Simulation summary

Formula & Symmetry & Case & Theory & Surface energy [J/m²] \\
\hline
strontium hafnium titanium oxide Sr₂HfTiO₆ & P2₁/c & (201) face & r2SCAN meta-GGA & 1.40 \\
platinum tungsten nitride PtW₂N₃ & P6̄m2 & (213̄0) face & r2SCAN meta-GGA & 2.69 \\